Computed values

compound  case  method  remark  result
adsorbate-free amorphous HfO₂  tricarbonyl(2,3-dimethylbutadiene)ruthenium adsorbed, 1.19 nm² cell, gas at 10 Pa  transition-state theory on r2SCAN+rVV10  one patch of a glass that a learned potential made  log10 of the equilibrium site occupancy (fraction of sites) by the intact molecule at 250 °C, neglecting reactions -2.5
amorphous SiO₂ with 4.1×10¹⁴ OH/cm²  MoO2Cl2 adsorbed on a full inhibitor layer of benzoic acid (bound by PhCOOH + OH* → C7H5O2* + H2O; 3.4 per nm²), 1.45 nm² cell, gas at 10 Pa  transition-state theory on ωB97M-V//r2SCAN+rVV10  not checked against measurements; one patch of a glass that a learned potential made; the slab has a lower form; with estimated vibrations  log10 of the equilibrium site occupancy (fraction of sites) by the intact molecule at 400 °C, neglecting reactions -9.4